Simulation summary

When cubic Eu₃AsBr₃ (space group #214) is calculated with PBE+U, the theoretical band gap on the k-point mesh, which may exceed the true gap (0 if below 0.1 eV) is 1.33 eV.

When Sr2HfTiO6 (space group Amm2) (+3% biaxial strain in the (001) plane) is calculated with r2SCAN, the a is 8.190 Å, the unit cell dimension b is 5.896 Å, the lattice constant c is 5.650 Å, the theoretical density is 6.057 g/cc, the mean nearest-neighbour (NN) spacing is 2.094 Å and the longest Ti–X distance (X = first-shell neighbor) is 1.974 Å.

When Na2CoNiO4 (space group P-3m1) is calculated with rSCAN, the net magnetic moment μ is 0.5 μB/atom.

We ran SevenNet-0 (machine-learned potential) on monoclinic Al₂GeSiO₇ (space group #8) and found that its formation energy is -2.6 eV per atom.

We ran PBEsol on trigonal In₂CS (space group #156) (+2% equibiaxial strain in (0001), other strain components zero) and found that its total energy per atom referenced to zero strain is 9.222 meV per atom and its average in-plane stress (σxx + σyy)/2 (tensile > 0) is 3.555 GPa.

When tetragonal BaCuSeF (space group #129) is calculated with WC, the mean atomic volume is 20 Å3/atom.

When orthorhombic FePtNi₆ (space group #25) (under biaxial strain of +1% in the (010) plane) is calculated with PBEsol, the mean atomic volume is 11 Å3/atom.

We ran LDA on CaCu5-type lanthanum pentanickel and found that its net magnetic moment μ is 0.0 μB/atom.

When orthorhombic Sr₂CaF₆ (space group #71) (under biaxial strain of +2.4% in the (001) plane) is calculated with PBE+D3, the mean atomic volume is 16 Å3/atom.

We ran PBEsol on cubic Fe₃Ge (space group #221) and found that its net magnetic moment μ is 1.6 μB/atom. In experiments on it, the saturation moment per atom is 1.65 μB (cubic L1_2 (ε1), 0 K).

When GaAlAs2 (space group Cm) (+1.6% uniaxial strain along [100]) is calculated with HSE06@PBE, the theoretical bandgap is 1.8 eV.

When orthorhombic TiTaO₄ (space group #36) is calculated with r2SCAN, the near-Fermi-level density of states (DOS, window half-width ≈ 0.4 eV) is 0.206 states/eV per atom, the spin polarization near the Fermi level is 93.98 % and the largest single-site spin moment (m_max) is 0.883 Bohr magnetons.

We ran LDA on ScInAlN3 (space group P3m1) and found that its mean atomic volume is 11 Å3/atom.

We ran r2SCAN on HfSn3O8 (space group C222) (-2.25% biaxial strain in the (001) plane) and found that its mean atomic volume is 13 Å3/atom.

When tetragonal TiCuAl₂ (space group #123) is calculated with SevenNet-0 (machine-learned potential) (remark: without LO-TO splitting), the top zone-centre optical mode is 323 cm^-1.

We ran PBEsol on BaSrZn2O2S2 (space group Amm2) (-0.75% biaxial strain in the (001) plane) and found that its direction-averaged hole mass mh (harmonic mean) is 0.636 m_e, its total energy per atom referenced to zero strain is 0.857 meV per atom and its average in-plane stress (σxx + σyy)/2 (tensile > 0) is -1.035 GPa.

When cubic ReRu₂Si (space group #225) is calculated with PBEsol, the theoretical density is 12.78 g/cc, the mean nearest-neighbour (NN) spacing is 2.600 Å, the a is 6.004 Å and the mean distance d_avg of the 8 nearest atoms from the Re site is 2.600 Å.

When c-boron arsenide is calculated with r2SCAN+D3(BJ)-ATM, the mean electronic dielectric constant ε∞ is 9.283, the polarization-averaged long-wavelength refractive index is 3.047 and the double refraction (ne − no) is 0.000. Experimentally, it has a refractive index of 3.04 (zincblende, at 908 nm).

When monoclinic Na₃Li₃Cl₄I₂ (space group #10) (under biaxial strain of +1.5% in the (100) plane) is calculated with PET-MAD-S 1.6+D3(BJ) (machine-learned potential), the mean atomic volume is 23 Å3/atom.

We ran LDA on ScInN2 (space group R-3m) (-2.4% biaxial strain in the (0001) plane) (remark: without LO-TO splitting) and found that its top zone-centre optical mode is 623 cm^-1.

We ran PBE on orthorhombic Mn₃Ru₃Ge₂ (space group #38) and found that its mean atomic volume is 13 Å3/atom.

When trigonal Ti₄S₃SeTe₄ (space group #156) is calculated with PBE, the near-Fermi-level density of states (DOS, window half-width ≈ 0.4 eV) is 0.420 states/eV per atom.

When tetragonal KCsClI (space group #123) (pressure: 2 GPa) is calculated with PBEsol, the effective mass of electrons is 0.39 m_e.

We ran r2SCAN on FeB-type hafnium monosilicide (remark: doubtful: it includes the strain energy of another functional's geometry) and found that its formation energy is -0.9 eV per atom. Experimentally, it has a formation enthalpy of -34 kcal/mol (298 K, listed as formation energy).

When orthorhombic Sr₂CoGaO₅ (space group #69) is calculated with r2SCAN, the net magnetic moment μ is 0.0 μB/atom.

When CuVOTe (space group P4/nmm) (+0.5% biaxial strain in the (001) plane) is calculated with PBE, the net magnetic moment μ is 0.5 μB/atom.

When ScCl3 (space group R-3) (+1.5% biaxial strain in the (0001) plane) is calculated with PBE+D3(BJ), the a is 6.447 Å, the lattice constant c is 17.62 Å, the theoretical density is 2.377 g/cc, the mean nearest-neighbour (NN) spacing is 2.498 Å, the shortest bond length from Sc to its first coordination sphere is 2.498 Å and the longest Sc–X distance (X = first-shell neighbor) is 2.499 Å. Experiment gives unstrained ScCl3 (BiI3 type, R-3) a = 6.384, c = 17.78 Å. Experiment gives unstrained ScCl3 (rhombohedral, R-3) a density of 2.39 g/cm³ (298 K, X-ray density).

We ran PBEsol on cubic Hf₃TiN₄ (space group #221) and found that its mean atomic volume is 11 Å3/atom.

When trigonal InGaAlP₃ (space group #156) (under biaxial strain of +2% in the (0001) plane) is calculated with GFN1-xTB (tight binding), the mean atomic volume is 24 Å3/atom.

We ran r2SCAN on trigonal Mn₂Sb₂Te₅ (space group #164) (+4.5% shear, axes [11̄00] and [0001]) and found that its near-Fermi-level density of states (DOS, window half-width ≈ 0.2 eV) is 0.022 states/eV per atom, its spin polarization near the Fermi level is 16.87 % and its largest single-site spin moment (m_max) is 4.383 Bohr magnetons.

When V3Sb2 (space group R-3m) is calculated with PBE, the mean atomic volume is 18 Å3/atom.

When rhombohedral AuBe (space group #166) is calculated with PBEsol (remark: doubtful), the mean nearest-neighbour (NN) spacing is 2.505 Å.